Computed values

C10H4Br4N2 [No. 9] was studied in r2SCAN+D3(BJ), where its smallest first-neighbour distance of bromine equals 1.900 Å and its longest Br–neighbour distance in the first coordination sphere equals 1.908 Å.
C7H4BrNS [No. 4] was studied in HSE06+D3, where its smallest first-neighbour distance of bromine equals 1.890 Å and its longest Br–neighbour distance in the first coordination sphere equals 1.890 Å.